With PBEsol, with HSE06's band energies, we obtain for orthorhombic intermetallic K2ZnSn [Cmcm] (carriers: electrons) a μe (best axis, full e–ph matrix elements) of 83 cm²/Vs, a μ(m*_DOS/m0)^(3/2) for electrons of 53 cm²/Vs, an electron momentum relaxation time of 21 fs, an absolute value of the Seebeck coefficient S at n = 10¹⁸ cm⁻³ (n-type, same model) of 480 μV K⁻¹, a relative contribution of acoustic phonons to the resistivity for conduction electrons, to the nearest 5 per cent of 0.0 % and a m*_DOS (electrons, HSE06 bands) of 0.99 m_0.
Calculations on ilmenite-type cadmium metagermanate (carriers: electrons) with PBEsol, with HSE06's band energies yield a μe (best axis, full e–ph matrix elements) of 340 cm²/Vs, a μn in the basal plane of a hexagonal, trigonal or tetragonal structure of 340 cm²/Vs, an electron mobility along the c axis of a tetragonal, trigonal or hexagonal crystal of 260 cm²/Vs, a μ(m*_DOS/m0)^(3/2) for electrons of 37 cm²/Vs, an electron momentum relaxation time of 44 fs and an absolute value of the Seebeck coefficient S at n = 10¹⁸ cm⁻³ (n-type, same model) of 270 μV K⁻¹.
Calculations on tetragonal Cs2HgO2 (cesium mercury oxide) [I4/mmm] (carriers: electrons) with PBEsol, with HSE06's band energies yield a μe (best axis, full e–ph matrix elements) of 10 cm²/Vs, a μn in the basal plane of a hexagonal, trigonal or tetragonal structure of 5 cm²/Vs, an electron mobility along the c axis of a tetragonal, trigonal or hexagonal crystal of 10 cm²/Vs, a μ(m*_DOS/m0)^(3/2) for electrons of 32 cm²/Vs, an electron momentum relaxation time of 4 fs and an absolute value of the Seebeck coefficient S at n = 10¹⁸ cm⁻³ (n-type, same model) of 590 μV K⁻¹.